Task: estimate the DFT (r2SCAN) result for BaRh₆Ga₁₂ (space group R3̄m).
Answer: R at λ = 450 nm 49 %, R at λ = 550 nm 49 %, R at λ = 633 nm 54 % and R at λ = 650 nm 55 %

Task: estimate the DFT (r2SCAN) result for Sc₂NbZn (space group P4/mmm).
Answer: G 46.0 GPa, Young's modulus of elasticity 118 GPa, transverse contraction ratio 0.28, density 5.28 g/cm^3, hydrostatic bulk modulus 90.9 GPa and A^U 0.93

Q: What does r2SCAN+rVV10 give for C₁₂H₁₂CdN₄O₅S (space group P1̄)?
A: The G is 4.8 GPa, the Young's modulus of elasticity is 13.0 GPa, the transverse contraction ratio is 0.36, the density is 1.94 g/cm^3, the hydrostatic bulk modulus is 14.0 GPa and the A^U is 7.8.

Task: estimate the hybrid DFT (HSE06) result for GeAt₂ (space group P3̄m1).
Answer: theoretical Eg (direct) 1.78 eV, theoretical band gap with SOC 1.09 eV and theoretical direct band gap with SOC 1.09 eV

Task: estimate the hybrid DFT (HSE06) result for Cs₃Na₂CuF₉ (space group P3̄m1).
Answer: theoretical band gap in one spin channel 9.10 eV

Q: What does DFT (r2SCAN) give for Ti₄TaIr (space group C2/m)?
A: The B0 is 163 GPa.

Task: estimate the r2SCAN shifted to the HSE06 gap result for CuCrZrS₄ (space group Cm).
Answer: zero-frequency electronic refractive index 3.04, ε∞ 9.23, real part of the complex refractive index at 589 nm 3.68, long-wavelength birefringence 0.220, optical anisotropy Δn (589 nm) 0.229 and direct optical absorption onset E_onset at 1 μm⁻¹ 1.69 eV

Task: estimate the DFT (r2SCAN) result for ordered LaGa₂.₅Al₀.₅ (space group Amm2).
Answer: imaginary part of the interband dielectric function at 3 eV 13 and imaginary part of the interband dielectric function at 5 eV 11